Calculated properties

- alpha-Al₂O₃ (No. 167), substitutional La impurity at the Al site (LaAl), charge +2, spin 1, about C1 symmetry, nucleus: Al with 5 O at 1.78 to 2.01 Å, 2.25 Å from the atom with the most spin, mean of 2 alike: PBEsol on HSE06 geometries quadrupole coupling eQVzz/h of ²⁷Al -7.87 MHz, net spin on the atom (in its Voronoi cell) -0.001 electrons
- AlN, N-on-Al antisite (NAl), charge +3, spin 1/2, about Cs symmetry, nucleus: Al with 4 N at 1.88 to 1.91 Å, 4.77 Å from the atom with the most spin, mean of 2 alike: r2SCAN on HSE06 geometries (remark: the sign means little, as η is near 1) quadrupole coupling eQVzz/h of ²⁷Al 2.53 MHz